DFT results

Crystal	System	Method	Remark	Result
Si27C18O45H54 model of porous organosilicate glass (SiCOH) with two methyls for every three silicon atoms	reaction Si-O + HF → Si-F + H-O of one molecule with one Si-O bond, at one 1.63 Å bond picked for a low product, with the attacked Si bonded to 3 O and 1 C, and the leaving O to 2 Si at an angle of 138° to the bond, in the product	r²SCAN+rVV10	the glass is a bond-switching model	Bader charge of the attacked Si 3.15 e; Bader charge of the leaving O -1.46 e; Bader charge of the molecule's F -0.85 e; Bader charge of the transferred H 0.66 e
amorphous SiCN:H dielectric whose H atomic fraction is 39% (represented by Si36N22C28H54)	reaction Si-H + H2 → Si-H + H2 of one molecule with one Si-H bond, at one 1.49 Å bond picked for a low transition state, with the attacked Si bonded to 1 H, 2 N and 1 C, and the leaving H to 1 Si, in the product	r²SCAN+rVV10	the glass is a bond-switching model	Bader charge of the attacked Si 2.89 e; Bader charge of the molecule's attacking H -0.69 e